Simulation summary

According to PBEsol+DMFT, Pt3PdCo4 (Cm, monoclinic) has a maximum PM-phase persistent d-shell moment of 1.415 Bohr magnetons, a maximum equal-time d-shell moment of 1.834 Bohr magnetons and a quasiparticle mass enhancement factor m*/m_b of 2.962.